| Compound | Symmetry | System | Theory | Result |
|---|---|---|---|---|
| Rh3Co7 | P-6m2, #187 | - | rSCAN | mean density of states in a window of roughly ±0.4 eV centred on E_F 0.875 states/eV per atom; spin polarisation of the electronic states near the Fermi level -52.20 %; largest atomic spin magnetic moment 1.963 μB |
| Hf2ZrNbN4 | Pmm2 | Ru substituting for Nb, 1 in 4 | r2SCAN meta-GGA | mean density of states in a window of roughly ±0.4 eV centred on E_F 0.301 states/eV per atom |
| AgCuGa | P-6m2, #187 | Zn on the Ga site (ZnGa), sublattice concentration 1/12 | DFT (PBEsol) | mean density of states in a window of roughly ±0.4 eV centred on E_F 0.267 states/eV per atom |
| Sc2VIr5B2 | P4/mbm, #127 | Ru on the Ir site (Ru_Ir) (4-fold site), sublattice concentration 1/20 | r2SCAN meta-GGA | mean density of states in a window of roughly ±0.4 eV centred on E_F 0.331 states/eV per atom; spin polarisation of the electronic states near the Fermi level 52.38 %; largest atomic spin magnetic moment 1.170 μB |
| Pd5SnGe | P4/mmm, #123 | Mg on the Sn site (MgSn), sublattice concentration 1/4 | optPBE-vdW | mean density of states in a window of roughly ±0.4 eV centred on E_F 0.251 states/eV per atom |
| MgMnIn4Se5S3 | P1, #1 | - | SCAN+rVV10 | mean density of states in a window of roughly ±0.4 eV centred on E_F 0.084 states/eV per atom; spin polarisation of the electronic states near the Fermi level 90.37 %; largest atomic spin magnetic moment 4.356 μB |
| hexagonal ZrO | P-62m | Cu substituting for Zr (6-fold site), 1 in 18 | r2SCAN meta-GGA | mean density of states in a window of roughly ±0.4 eV centred on E_F 0.232 states/eV per atom |
| BaAg12 | C2/m | neutral Ag interstitial, 26-atom cell | rev-vdW-DF2 | mean density of states in a window of roughly ±0.4 eV centred on E_F 0.285 states/eV per atom |
| Zr3NiO | Cmcm, #63 | Ge on the Ni site (GeNi), sublattice concentration 1/6 | r2SCAN+rVV10 | mean density of states in a window of roughly ±0.4 eV centred on E_F 0.666 states/eV per atom |
| Zr3PtPd2Al3 | P31m | Ni substituting for Pd, 1 in 6 | SG4 | mean density of states in a window of roughly ±0.4 eV centred on E_F 0.637 states/eV per atom |
| Pd3Se8 | R-3, #148 | - | MS1 | mean density of states in a window of roughly ±0.4 eV centred on E_F 0.547 states/eV per atom |
| Ag3AsO4 | P-43n, #218 | - | WC | mean density of states in a window of roughly ±0.4 eV centred on E_F 0.320 states/eV per atom |